DFT results

1. BaSr$_{2}$Pd(001) slab (space group Cmcm, No. 63), slab thickness = 15.5 Å: HSE12s density of states within about 0.2 eV of the Fermi level 0.647 states/eV per atom
2. Sc6CN2 (space group C2/m), (100) surface, 20.6 Å film: PBEsol density of states within about 0.2 eV of the Fermi level 0.697 states/eV per atom
3. RuCoNi (space group Pmm2), (010) surface, 5.3 Å film: r2SCAN density of states within about 0.2 eV of the Fermi level 1.374 states/eV per atom, spin polarisation near the Fermi level -22.81 %, largest spin moment on one atom 1.988 μB
4. Ti2NbMoC4 (space group R-3m): LDA density of states within about 0.2 eV of the Fermi level 0.389 states/eV per atom
5. Ta$_{3}$W$_{4}$(001) slab (space group I4/mmm, No. 139), slab thickness = 11.3 Å: HSE06 density of states within about 0.2 eV of the Fermi level 0.636 states/eV per atom
6. BaPt$_{3}$(10$\bar{1}$0) slab (space group R$\bar{3}$m, No. 166), slab thickness = 3.9 Å: HSE06 density of states within about 0.2 eV of the Fermi level 0.455 states/eV per atom
7. La$_{3}$InSn$_{3}$(100) slab (space group C2/m, No. 12), slab thickness = 11.4 Å: r2SCAN density of states within about 0.2 eV of the Fermi level 0.748 states/eV per atom
8. Au$_{3}$Cu$_{2}$Ge (space group P4/mmm, No. 123): HSE06 density of states within about 0.2 eV of the Fermi level 0.270 states/eV per atom
9. Pt2AuAg3 (space group P-3m1), (0001) surface, 7.1 Å film: PBEsol density of states within about 0.2 eV of the Fermi level 0.404 states/eV per atom
10. CaPdAuAg (space group I-4m2), (100) surface, 6.3 Å film: optB88-vdW (remark: doubtful) density of states within about 0.2 eV of the Fermi level 0.387 states/eV per atom
11. Mg$_{2}$LaSnGe, (100) thin film, about 9 Å thick, with cadmium in place of the outermost magnesium: HISS (remark: doubtful) density of states within about 0.2 eV of the Fermi level 0.326 states/eV per atom
12. Mn$_{2}$Fe$_{4}$Co(11$\bar{2}$0) slab (space group R3m, No. 160), slab thickness = 4.9 Å: r2SCAN density of states within about 0.2 eV of the Fermi level 0.634 states/eV per atom, spin polarisation near the Fermi level -49.61 %, largest spin moment on one atom 4.174 μB
13. Nb$_{5}$TiC$_{6}$(010) slab (space group C2/m, No. 12), slab thickness = 4.7 Å: HSE06 density of states within about 0.2 eV of the Fermi level 0.376 states/eV per atom
14. GeSiC(010) slab (space group Cm, No. 8), slab thickness = 9.9 Å: PBEsol density of states within about 0.2 eV of the Fermi level 0.231 states/eV per atom
15. Ca$_{3}$La$_{4}$ (space group I4/mmm, No. 139): HSE06 density of states within about 0.2 eV of the Fermi level 1.064 states/eV per atom
16. IrCoAl$_{2}$(110) slab (space group P4/mmm, No. 123), slab thickness = 6.2 Å: HSE06 density of states within about 0.2 eV of the Fermi level 0.273 states/eV per atom, spin polarisation near the Fermi level 13.13 %, largest spin moment on one atom 1.750 μB
17. V$_{8}$Cr(100) slab (space group I4/mmm, No. 139), slab thickness = 13.3 Å: LDA density of states within about 0.2 eV of the Fermi level 1.296 states/eV per atom
18. MgY4Te5 (space group I4/m), (001) surface, 9.1 Å film: HSE06 density of states within about 0.2 eV of the Fermi level 0.467 states/eV per atom
19. Fe$_{2}$Co$_{3}$Pt$_{4}$ (space group C2/m, No. 12): EV93 density of states within about 0.2 eV of the Fermi level 0.831 states/eV per atom, spin polarisation near the Fermi level -57.26 %, largest spin moment on one atom 3.009 μB
20. Fe3Al, (10-10) film, about 9 Å thick ({10-10} on the underlying hexagonal axes): HSE06 density of states within about 0.2 eV of the Fermi level 0.274 states/eV per atom, spin polarisation near the Fermi level -22.56 %, largest spin moment on one atom 3.026 μB
21. Rh2ZnB(110) surface (space group Cmcm), 5.6 Å film: r2SCAN density of states within about 0.2 eV of the Fermi level 0.465 states/eV per atom
22. SrIrNiSb$_{2}$, (100) thin film, thickness: approx. 11 Å, indexing: ordered cell: PBEsol density of states within about 0.2 eV of the Fermi level 0.655 states/eV per atom
23. LaSn, (001) film, about 13 Å thick, with Ba for the outermost La: WC density of states within about 0.2 eV of the Fermi level 0.878 states/eV per atom
24. Hf2NiZnN (space group P4/nmm), (100) surface, 8.5 Å film: HSE12 density of states within about 0.2 eV of the Fermi level 0.238 states/eV per atom